Calculated properties

formula	space group	system	functional	remark	result
Pd3Tl2S2	R-3m	-	PBEsol	-	density of electronic states g(E) within roughly 0.4 eV on either side of the Fermi level 0.506 states/eV per atom
Zn8Ir(100) slab	I4/mmm	8.1 Å film	HSE06	-	density of electronic states g(E) within roughly 0.2 eV on either side of the Fermi level 0.263 states/eV per atom
Al6AgCa	P4/mmm	neutral Al vacancy (4-fold site), 32-atom cell, from the pure elements	r²SCAN+rVV10	doubtful: it includes the strain energy of another functional's geometry	E_f 1.18 eV
Ba2SbSnP	P21/m	(100) surface, 7.4 Å film	TM	doubtful: it includes the strain energy of another functional's geometry	surface energy σ 0.34 J/m²
HoNi4Au	F-43m	-	PBEsol	-	maximum local spin moment 3.785 μ_B
Cu4CaP2	R-3m	O dopant on a P site, 1 in 8	r2SCAN	-	ΔE_sub -1.13 eV
Ba4SrAu5	P4/mmm	(110) surface, 5.5 Å film	PBEsol	-	work function Φ 2.23 eV
Sn2NiAuPd	P3m1	Bi dopant on a Sn site (next to 3 Ni and 3 Pd), 1 in 12	PBEsol	-	density of electronic states g(E) within roughly 0.4 eV on either side of the Fermi level 0.380 states/eV per atom
LaNi2BiSb	P4/nmm	(100) surface, 4.5 Å film	PBEsol+DMFT	-	maximum long-time d-shell magnetic moment in the paramagnetic phase 0.095 μ_B; maximum equal-time d-shell moment 0.993 μ_B; quasiparticle mass renormalisation 1.287
SnCdAt4	P2_1/m	-	r²SCAN+rVV10	-	m_h* (harmonic average over directions) 0.669 m0; Hill shear modulus 7.79 GPa; aggregate Young's modulus Y (VRH) 20.25 GPa; alloy formation enthalpy from the R-3m parent compounds CdAt2 and SnAt2 9.649 meV per atom; Poisson's ratio (Voigt–Reuss–Hill average) 0.300
ordered Cd0.4Hg0.6Se0.4Te0.2S0.4	Pm	-	r2SCAN	-	alloy formation enthalpy from the R3m parent compounds Cd2Hg3Se2Te3 and Cd2Hg3Se2S3 16.95 meV per atom
Zn20Fe2Zr	Fd-3m	-	HSE06	-	average volume per atom 14.5 Å³/atom
CuBaGe3	I4mm	-	HSE06	-	theoretical energy band gap 0.00 eV
gallium antimonide (GaSb)	P4_2/mnm	(001) face, 8.7 Å film	r2SCAN	-	surface energy σ 0.46 J/m²
Sc2S3	R-3	Ti substituting for Sc (site 1 of 3), 1 in 12	HSE06	-	ΔE_sub 1.59 eV
Al2Mg5Ca	C2/m	-	LDA	-	density of electronic states g(E) within roughly 0.4 eV on either side of the Fermi level 0.352 states/eV per atom
ordered Cs0.2Rb0.8I(11-20) slab	R-3m	10.4 Å film	PBEsol	-	surface energy σ 0.17 J/m²
Nb5Te4	I4/m	Y dopant on a Nb site (7-fold site), 1 in 15	HSE06	doubtful: the cells may differ in a second way, such as a distortion that only some of them made, so their differences needn't come from the stated change	ΔE_sub -1.39 eV
Co4Rh(110) slab	I4/mmm	7.2 Å film	HSE06	doubtful: the cells may be in different spin or electronic states, so their differences needn't come from the stated change	density of electronic states g(E) within roughly 0.2 eV on either side of the Fermi level 0.268 states/eV per atom; spin polarisation in the vicinity of the Fermi level -14.20 %; maximum local spin moment 2.323 μ_B
ordered Sn0.0625Ge0.875Si0.0625	R3m	neutral Cu at an interstitial site, 48-atom cell, from the pure elements	r²SCAN+rVV10	doubtful: it includes the strain energy of another functional's geometry	E_f 1.86 eV
Fe3MnB4	Pc	-	r2SCAN	-	magnetization M 0.88 μB per atom
ZnNi2IrSc4	R-3m	-	LDA	-	density of electronic states g(E) within roughly 0.4 eV on either side of the Fermi level 0.677 states/eV per atom
Li2NaSb(110) slab	Fm-3m	21.5 Å film	r2SCAN	-	E_vac − E_VBM 3.87 eV
ordered YPt2In0.5Ga0.5(10-10) slab	P-3m1	3.8 Å film	PBEsol	-	work function Φ 3.74 eV
cesium tetrachloroferrate(III) (CsFeCl4)	Pnma	neutral Cl interstitial, 24-atom cell	DD-r²SCANH	-	total spin moment m_s of the cell 19 μ_B; maximum local spin moment 4.186 μ_B
Sr5Cu3	Fmmm	neutral Cu vacancy (9-fold site), 32-atom cell, Cu-rich	r2SCAN	-	E_f 0.54 eV
Nb5BGe3	P6_3/mcm	Sb dopant on a Ge site, 8.33% Sb	PBEsol	-	density of electronic states g(E) within roughly 0.4 eV on either side of the Fermi level 0.504 states/eV per atom
CoPtNiSi3	R3m	(11-20) surface, 7.4 Å film	HSE06	-	theoretical energy band gap 0.00 eV
Ti3MgO6	-	(11-20) slab, about 8 Å thick (on the ordered crystal's own axes), with N for the outermost O	r2SCAN	-	electron affinity (EA) 4.98 eV
IrHf2Si2	P4/mbm	-	r²SCAN+SOC	-	density of electronic states g(E) within roughly 0.2 eV on either side of the Fermi level 0.384 states/eV per atom
ordered In0.75Ga0.125Al0.125N	P3m1	neutral N interstitial, 32-atom cell, from the pure elements	PBEsol	doubtful	E_f 3.66 eV
WTa2Zr2C5(100) slab	C2/m	9.2 Å film	HSE06	doubtful: it includes the strain energy of another functional's geometry	surface energy σ 3.40 J/m²